DFT-PBEsol gives substitutional Ga on the Ge site (site 1 of 2) in Al1 Fe2 Ge1 in Pm-3m (1 out of 8) a DOS near EF (about ±0.4 eV) of 0.929 states/eV per atom, a spin polarization P close to the Fermi level of -22.99 %, a total spin moment ms of the cell of 3.321 μ_B and a maximum spin magnetic moment on a single atom of 0.253 μ_B.